First-principles data

Crystal & Space group & System & Theory & Distance from Pd to its nearest atom (in the bulk, charge 0) [Å] & Löwdin charge of Pd (in the bulk, charge 0) [e] & Relaxation volume (in the bulk, charge 0) [Å³] \\
\hline
cubic Si & No. 227 & Pd interstitial at the perfect screw dislocation, Burgers vector 1/2⟨110⟩, line along ⟨110⟩, core structure: glide set, reconstructed with a double period, one defect per 15.4 Å of line & r2SCAN & 2.46 & 0.43 & 7.8 \\